Computed values

[r²SCAN+D3(BJ)] W3ReS8 (Pmm2): N(E) within ~0.4 eV of E_F = 0.211 states/eV per atom
[r2SCAN] TiCrAlC (P3m1), under 4 GPa: N(E) within ~0.4 eV of E_F = 0.581 states/eV per atom
[PBE+D3(BJ)] WHfS4 (P2_1/m), under 6 GPa: N(E) within ~0.4 eV of E_F = 0.246 states/eV per atom
[AM05] Al4HfZrC5 (R3m), -0.75% uniaxial strain parallel to [11-20]: N(E) within ~0.4 eV of E_F = 0.158 states/eV per atom